Compound & Symmetry & Method & Crystallographic density D$_{x}$ [g/cc] & Average nearest-neighbor distance [Å] & Unit-cell parameter a [Å] & b-axis length [Å] & Length of lattice vector c [Å] & Conventional unit cell angle β [degrees] \\
\hline
MgSnSe2 & Pm & DFT-PBEsol & 4.541 & 2.618 & 4.078 & 4.337 & 6.519 & 107.3 \\